Task: estimate the a mean-field microkinetic model on rev-vdW-DF2 (worse than guessing on published processes) result for thermal ALD of RuAl on Al-terminated RuAl(100) from [RuCl2(CO)3]2, then AlCl3, then H2 (doses: 10 Pa for 2 s then 100 Pa for 10 s then 100 Pa for 10 s, with 5 s purges) (remark: this model missed its lab check; growth from the precursor alone may be false; the model has no sink for the precursor's carbon, so any that stays limits growth; no growth of RuAl, with solid C favoured; that may be false, as this functional puts deposition too far uphill).
Answer: net GPC (Al, 100 °C) 0.00 atoms/nm², net GPC (Ru, 100 °C) 0.00 atoms/nm², net GPC (Al, 200 °C) 0.00 atoms/nm² and net GPC (Ru, 200 °C) 0.00 atoms/nm²

Q: What does a mean-field microkinetic model on r2SCAN+rVV10//rev-vdW-DF2 (worse than guessing on published processes) give for thermal ALD of Al3Ti on Al-terminated Al3Ti(110) from Ti(CH3CH(CH3)O)4, then Al(N(CH3)2)3, then H2 (doses: 10 Pa for 2 s then 100 Pa for 10 s then 100 Pa for 10 s, with 5 s purges) (remark: this model missed its lab check; the model has no sink for the precursor's carbon, so any that stays limits growth; saturation is unsure, as dense layers rebuild the surface; no growth of Al3Ti, with solid TiN favoured; that may be false, as this functional puts deposition too far uphill; not yet steady)?
A: The net GPC (Al, 200 °C) is 0.00 atoms/nm² and the net GPC (Ti, 200 °C) is 0.0079 atoms/nm².

Task: estimate the a mean-field microkinetic model on rev-vdW-DF2 (worse than guessing on published processes) result for thermal ALD growth of CoAl on aluminum/cobalt-terminated CoAl(110) by successive exposures to Co(N,N'-dimethylacetamidinate)2, AlCl3 and then H2 (doses: 10 Pa for 2 s then 100 Pa for 10 s then 100 Pa for 10 s, with 5 s purges, Me-amd: N,N'-dimethylacetamidinate) (remark: this model missed its lab check; the model has no sink for the precursor's carbon, so any that stays limits growth; self-limited growth, off the film's composition, with solid C favoured).
Answer: net GPC (Al, 300 °C) 0.00 atoms/nm² and net GPC (Co, 300 °C) 3.5 atoms/nm²

Task: estimate the a mean-field microkinetic model on RPBE//rev-vdW-DF2 (worse than guessing on published processes) result for thermal ALD of CuAl2 on Al-terminated θ-CuAl2(001) from [Cu(iPr-amd)]2, then Al(CH3)2Cl, then H2 (doses: 10 Pa for 2 s then 100 Pa for 10 s then 100 Pa for 10 s, with 5 s purges, iPr-amd: N,N'-diisopropylacetamidinate) (remark: this model missed its lab check; the precursor already loosens a ligand as it lands; the model has no sink for the precursor's carbon, so any that stays limits growth; saturation is unsure, as dense layers rebuild the surface; the cycles deposit an excess of the co-reactant's metal, with solid AlN favoured; the co-reactant alone keeps depositing its own metal).
Answer: net GPC (Al, 300 °C) 1.4 atoms/nm², net GPC (Cu, 300 °C) 0.00 atoms/nm², net GPC (Al, 400 °C) 120 atoms/nm² and net GPC (Cu, 400 °C) 0.027 atoms/nm²

Q: What does a mean-field microkinetic model on r2SCAN+rVV10//rev-vdW-DF2 (worse than guessing on published processes) give for thermal ALD of RhAl on Al/Rh-terminated RhAl(110) from RhCp(CO)2, then AlH(CH3)2 (doses: 10 Pa for 2 s then 100 Pa for 10 s, with 5 s purges) (remark: this model missed its lab check; the model has no sink for the precursor's carbon, so any that stays limits growth; no growth of RhAl, with solid C favoured; that may be false, as this functional puts deposition too far uphill; not yet steady)?
A: The net GPC (Al, 200 °C) is 0.0091 atoms/nm² and the net GPC (Rh, 200 °C) is 0.00 atoms/nm².

Q: What does a mean-field microkinetic model on optB88-vdW//rev-vdW-DF2 (worse than guessing on published processes) give for thermal ALD of Al<sub>3</sub>Sc on Al/Sc-terminated Al<sub>3</sub>Sc(111) using ScCl<sub>3</sub> and then Al(CH<sub>3</sub>)<sub>3</sub> (doses: 10 Pa for 2 s then 100 Pa for 10 s, with 5 s purges) (remark: this model missed its lab check; saturation is unsure, as dense layers rebuild the surface; no growth of Al3Sc, with solid C favoured; that may be false, as this functional puts deposition too far uphill)?
A: The net GPC (Al, 200 °C) is 0.00 atoms/nm² and the net GPC (Sc, 200 °C) is 0.00 atoms/nm².

Q: What does a mean-field microkinetic model on optB88-vdW//rev-vdW-DF2 (worse than guessing on published processes) give for thermal ALD of TiAl on Al-terminated γ-TiAl(110) from Ti(N(CH3)2)4, then AlH(CH3)2 (doses: 10 Pa for 2 s then 100 Pa for 10 s, with 5 s purges) (remark: this model missed its lab check; the model has no sink for the precursor's carbon, so any that stays limits growth; some by-products' volatility is assumed; saturation is unsure, as dense layers rebuild the surface; self-limited growth, with solid TiN favoured)?
A: The net GPC (Al, 200 °C) is 1.8 atoms/nm² and the net GPC (Ti, 200 °C) is 1.4 atoms/nm².

Q: What does a mean-field microkinetic model on r2SCAN+rVV10//rev-vdW-DF2 (worse than guessing on published processes) give for thermal ALD of NiAl on Al/Ni-terminated NiAl(110) from Ni(PF3)4, then Al(CH3)3 (doses: 10 Pa for 2 s then 100 Pa for 10 s, with 5 s purges) (remark: this model missed its lab check; saturation is unsure, as dense layers rebuild the surface; no growth of NiAl, with solid C favoured; that may be false, as this functional puts deposition too far uphill)?
A: The net GPC (Al, 100 °C) is 0.00 atoms/nm², the net GPC (Ni, 100 °C) is 0.00 atoms/nm², the net GPC (Al, 200 °C) is 0.00 atoms/nm² and the net GPC (Ni, 200 °C) is 0.00 atoms/nm².